Computed values

r²SCAN+rVV10 run on As1 Ba2 Ca2 O1 Sb1 in I4mm, absolute temperature 600 K finished: lattice thermal conductivity = 1.6 W/(m K), isotopically pure lattice thermal conductivity = 1.6 W/(m K), lattice thermal conductivity in 100 nm grains = 1.2 W/(m K), lattice thermal diffusivity = 1.1 mm²/s, isochoric heat capacity = 1.44 MJ/(m³ K), heat capacity weighted anharmonic linewidth percent of frequency = 5.8
r²SCAN run on Sb3O4F in P21/c, at 300 K finished: lattice thermal conductivity = 1.3 W/(m K), isotopically pure lattice thermal conductivity = 1.3 W/(m K), lattice thermal conductivity in 100 nm grains = 1.1 W/(m K), lattice thermal diffusivity = 0.69 mm²/s, isochoric heat capacity = 1.94 MJ/(m³ K), heat capacity weighted anharmonic linewidth percent of frequency = 3.1